First-principles data

DFT-r2SCAN predicts that substitutional Cl on the O site (Cl_{O}) in spinel GeCu₂O₄ (I4₁/amd, #141) (1 out of 16) has a substitution energy of 2.40 eV. DFT-PBEsol gives GaNi₂La₂ (Cmmm, #65) a volume of 20.6 A^3/atom. mTASK gives substitutional Si on the As site (Si_{As}) in Ga₂In₃P₄As (I4̄m2, #119) (1 out of 5) (remark: doubtful) a total spin moment per cell of 0.500 μB and a maximum local spin moment of 0.071 μB. HISS gives a (101̄0) slab of RhRu₅ (R32, #155) (8.1 Å thick) a theoretical E_gap of 0.00 eV. DFT-PBEsol predicts that VRbSe₂ (Fddd, #70) has an electronic density of states near the Fermi level (within about 0.4 eV) of 0.584 states/eV per atom, a spin polarization near EF of -10.49 % and a maximum local spin moment of 0.420 μB. rVV10 predicts that substitutional Se on the S site (Se_{S}) (next to 1 Cr and 2 Sb) in Sb₂CrS₆ (P1̄, #2) (1 out of 24) (remark: doubtful: the average over energy may be far from the value at the Fermi level itself, and can even change the other way) has a spin polarization near EF of -7.91 %. DFT (LDA) gives the (001) surface of V4Al5 (I4/mmm) (7.1 Å film) an electronic density of states near the Fermi level (within about 0.2 eV) of 0.830 states/eV per atom. r2SCAN+rVV10 gives a neutral Na-site vacancy (V_{Na}) (site 2 of 2) in ZnNa₂O₂ (P2₁/c, #14) (40-atom supercell) a total spin moment per cell of 0.926 μB and a maximum local spin moment of 0.084 μB. DFT-HSE06 gives Yb₅Si₃ (P6₃/mcm, #193) a theoretical E_gap of 0.00 eV. DFT-r2SCAN gives the (100) surface of La3Ni2N3P2 (I4/mmm) (3.8 Å film) a ⟨dNN⟩ of 2.064 Å, a slab thickness between the outermost nuclei of 3.032 Å and a shortest nearest-neighbor distance of 1.747 Å. DFT-PBEsol gives a (101̄0) slab of YMg₆Ca₂ (P6/mmm, #191) (7.9 Å thick) (remark: doubtful) an electronic density of states near the Fermi level (within about 0.2 eV) of 1.138 states/eV per atom. r2SCAN+D3(BJ) gives neutral Sb on the Te site (Sb_{Te}) (site 5 of 5) in Bi₂Sb₂STe₅ (Cm, #8) (30-atom supercell) (remark: doubtful: the moment doesn't fit the electron count, so bands are partly filled on this k-mesh) a total spin moment per cell of 0.556 μB and a maximum local spin moment of 0.050 μB. HISS gives Pd₆SrSb₄ (P6̄m2, #187) an electronic density of states near the Fermi level (within about 0.4 eV) of 0.329 states/eV per atom. PBEsol+DMFT predicts that neutral Pd on the Mn site (Pd_{Mn}) in GaPd₂Mn (I4/mmm, #139) (32-atom supercell) has a largest paramagnetic-state d-shell local moment at long times of 3.934 μB and a largest instantaneous d-shell magnetic moment of 4.026 μB. PET-OMAD-S (machine-learned potential) gives a (110) slab of B2 IrSc (Pm3̄m, #221) (11.3 Å thick) a surface energy σ of 2.00 J m⁻². DFT-HSE06 gives a (110) slab of Bi₂Si₂O₇ (C2/m, #12) (5.6 Å thick) an IP of 7.13 eV. optB88-vdW gives Sn₅Mg₂ (P4/mbm, #127) (remark: doubtful) an electronic density of states near the Fermi level (within about 0.4 eV) of 0.471 states/eV per atom. HISS gives a (100) slab of potassium orthovanadate (I4̄2m, #121) (13.9 Å thick) a theoretical Eg^dir of 4.966 eV. DFT-PBEsol predicts that F substituting for Cl in a sheet of CdClI (1 in 12) has a substitution energy of -1.36 eV. DFT-PBEsol gives a neutral Ge-site vacancy (V_{Ge}) in InNaGe (F4̄3m, #216) (24-atom supercell, referenced to the pure elements) a defect formation enthalpy ΔHf of 0.47 eV. HISS predicts that a (0001) film of Zr3In (about 10 Å thick, with Sn for the outermost In) has a theoretical E_gap of 0.00 eV. DFT-HSE06 predicts that Ga₂Al₂BaO₇ (P6₃/m, #176) has a polycrystalline shear modulus in the Voigt-Reuss-Hill approximation of 79.47 GPa, a Young's modulus E in the Hill approximation of 204.5 GPa, an elastic stiffness constant C11 of 264.9 GPa, an elastic stiffness constant C12 of 126.8 GPa, an elastic stiffness constant C13 of 85.17 GPa and an elastic stiffness constant C33 of 315.0 GPa. DFT-r2SCAN gives a neutral Rh-on-Zn antisite in Rh2ZnB (P21/m) (32-atom cell) an average outward displacement of the defect's nearest neighbors of -0.004 Å and a maximum change in position of a host atom of 0.093 Å. PET-OMat-S (machine-learned potential) predicts that Hf₂ZrSe (Cmcm, #63) has a B0 of 116 GPa. DFT (LDA) predicts that a neutral N-site vacancy (V_{N}) (site 2 of 2) in Ti₈C₂N₃ (C2/m, #12) (26-atom supercell) has an electronic density of states near the Fermi level (within about 0.4 eV) of 0.625 states/eV per atom. WC gives the neutral Li interstitial (Liᵢ) in rubidium chlorochromate (P2₁/c, #14) (24-atom supercell) a theoretical widest band gap in the vicinity of the Fermi level of 2.500 eV and a theoretical highest occupied to lowest unoccupied eigenvalue gap of 0.000 eV. DFT-PBEsol predicts that the (10-10) surface of MgYTl (P-62m) (6.5 Å film) has a surface energy σ of 1.28 J m⁻². EAM (force field) predicts that a (0001) slab of W₃Ti (R3̄m, #166) (3.7 Å thick) has a surface energy σ of 2.50 J m⁻². MACE-MPA-0 (machine-learned potential) gives substitutional Pt on the Fe site (Pt_{Fe}) in FeBe₁₂ (I4/mmm, #139) (1 out of 4) a substitution energy of -0.85 eV. PBEsol+SOC gives a slab model of the (0001) surface of Hg₃Eu (thickness of about 8 Å, with substitution of the outermost Eu by Y) a net magnetization of 0.59 μ_B/atom. DFT-PBEsol predicts that a slab model of the (001) surface of Ru₆WTi₅ (~13 Å thick ({110} of the parent cubic lattice)) has a unit-cell parameter a of 4.313 Å, a lattice parameter b of 6.108 Å, a ⟨dNN⟩ of 2.590 Å and an out-of-plane distance between the outermost atoms of 11.00 Å. Experimentally, undoped RhAsS (phase not stated) has a band gap of 1.2 eV. RS-DDH predicts that Ir substituting for Rh in RhAsS (Pca21) (1 in 8) has a theoretical widest band gap in the vicinity of the Fermi level of 1.557 eV and a theoretical highest occupied to lowest unoccupied eigenvalue gap of 1.557 eV.